{"compound": "CaAuCu4", "space_group": "F-43m", "system": "neutral Au vacancy, 24-atom cell", "method": "PBEsol", "near-Fermi-level density of states (DOS, window half-width ≈ 0.4 eV) [states/eV per atom]": 0.377}